Calculated properties

α-cristobalite SiO2(101) with 4.9 single silanols per nm², band of the C-C stretch of CH3 bonded to C (mixed with the Si-O stretch of O bonded to C and Si; O-C stretch of CH2 bonded to C and O; one mode per cell) at the reacting site after the step O-H* + SiMe3(OEt) → O-SiMe2(OEt)* + CH4, 1.6 nm² cell
functional: r2SCAN+rVV10
remark: the product may have lower forms
mean length of the stretching bonds: 1.507 Å
Cartesian force constant between the bond's two atoms (along the bond): 20.2 eV/Å²
share of the named motion in the band: 28 %

Si(001)-2×1 with all other surface sites capped by H, band of the Ge-H stretch of GeH bonded to three Si (one mode per cell) at the reacting site after the step H2O(g) → OH* + H* (at the two atoms of one dimer (bare Si and bare Ge)), simulation cell of 2.4 nm²
functional: r2SCAN+rVV10
remark: the product may have lower forms
mean length of the stretching bonds: 1.537 Å
Cartesian force constant between the bond's two atoms (along the bond): 15.2 eV/Å²

amorphous InGaZnO₄ with 6.9 OH/nm², band of the O-H stretch of weakly hydrogen-bonded OH bonded to two Zn (one mode per cell) at the reacting site after the step O-H* + O-AlCl2* → (O)2AlCl* + HCl (earlier: AlCl3 monomer binds at O-H and loses Cl as HCl), simulation cell of 1.2 nm²
functional: r2SCAN+rVV10
remark: one small patch, and a learned potential made the glass; other bonds also changed, which the equation doesn't show; the product may have lower forms
mean length of the stretching bonds: 0.971 Å
Cartesian force constant between the bond's two atoms (along the bond): 45.3 eV/Å²
hydrogen-bond length from H to Cl: 2.31 Å

β-Si₃N₄(0001) functionalized with NH₂ at 6.0/nm² and NH at 6.0/nm², band of the symmetric N-H stretch of NH2 bonded to Hf (3 modes per cell) at the reacting site after the step N-HfCl(NH2)2* + NH3 → N-Hf(NH2)3* + HCl (earlier: HfCl4 binds at N-H and loses Cl as HCl, then NH3 replaces the grafted group's Cl with NH2, releasing HCl (twice)), simulation cell of 1.5 nm²
functional: GGA-PBEsol
remark: the product may have lower forms
mean length of the stretching bonds: 1.023 Å

uncovered (110) face of molybdenum, band of the antisymmetric Mo-N stretch of N bonded to C and three Mo (the lower in wavenumber of 2 such; one mode per cell) at the reacting site after the step NMe2* → NMe* + CH3* (earlier: NMe2 is adsorbed alone), simulation cell of 1.1 nm²
functional: GGA-PBEsol
remark: the product may have lower forms
mean length of the stretching bonds: 2.094 Å